First-principles data

ScInO3 in R-3, (0001) surface, 14.2 Å film
functional: r²SCAN+rVV10
IP: 6.4 eV

MnPtSb, thin (110)-oriented layer, ca. 11 Å thick, outermost manganese exchanged for scandium
functional: PBE
magnetic moment: 0.8 μB/atom

Pd2PtNi5 in No. 123
functional: PBEsol
lattice parameter a: 5.237 Å
cell length c: 3.545 Å

Hg2SSe in No. 156, (11-20) face, 8.5 Å thin film
functional: r2SCAN
computed smallest direct gap: 1.067 eV

AgNiIn in I4mm, (100) surface, 7.9 Å film
functional: r2SCAN
N(E) within ~0.2 eV of EF: 0.555 states/eV per atom

CaCdBr4 in No. 10, freestanding sheet, layer count 2
functional: HSE06@PBE
electron affinity (EA): 3.8 eV

alpha-CdSO4, (100) face, 9.9 Å thin film
functional: PBE
IP: 7.6 eV

AuPdSn2, thin (11-20)-oriented layer, ca. 8 Å thick, outermost tin exchanged for lead
functional: r2SCAN
work function φ: 4.1 eV

ZrTiSi2 in No. 31, (010) face, 13.4 Å thin film
functional: PBEsol
work function φ: 2.7 eV

Mg2CdZn3O6 in No. 156, substitutional F on the O site (site 3 of 6), 1 of 18 replaced
functional: SevenNet-0 (machine-learned potential)
substitutional energy: -0.3 eV

TiCoSi in No. 62, (100) face, 12.2 Å thin film
functional: PBE
N(E) within ~0.2 eV of EF: 0.958 states/eV per atom

ZrTiO4 in No. 12
functional: PBEsol
shortest interatomic distance: 1.923 Å

Cd2Bi2S4IBr in Cm
functional: PBEsol
formation energy: -0.6 eV atom⁻¹

Bi2Sb2Se3S3, freestanding sheet
functional: PBE
formation energy: -0.3 eV atom⁻¹

double perovskite Cs2AgInBr6
functional: PBEsol
formation energy: -1.3 eV atom⁻¹

SiGe2N4 in No. 11
functional: RPBE
computed band gap: 3.0 eV

Li2AuP in No. 194
functional: WC
N(E) within ~0.4 eV of EF: 0.075 states/eV per atom

zinc-blende GaSb, (110) face, 12.8 Å thin film
functional: HSE06@PBE
IP: 4.7 eV
expt.: ionisation energy 4.79 eV (single crystal, (110) face, 1x1 surface)

CuSnO2 in No. 99, freestanding sheet, 1-layer
functional: PBEsol+U
remark: doubtful
N(E) within ~0.2 eV of EF: 0.279 states/eV per atom

HfZrS4 in No. 12, freestanding sheet, layer count 3
functional: PBE0@PBE
IP: 7.2 eV

Hf2CH in No. 166, substitutional N on the C site, 1 of 7 replaced
functional: PET-MAD-S 1.6 (machine-learned potential)
substitutional energy: -1.3 eV

InGaScAlO6 in R3
functional: MACE-MPA-0 (machine-learned potential)
formation energy: -2.6 eV atom⁻¹

HfSnSe4 in No. 164, substitutional Cl on the Se site (next to 3 Hf), 1 of 16 replaced
functional: TPSS
remark: doubtful
total magnetization of the cell: 0.333 μB
highest spin magnetic moment among all atomic sites: 0.056 μB

NiSnSb2 in R3m
functional: LDA
lattice parameter a: 4.173 Å
cell length c: 21.44 Å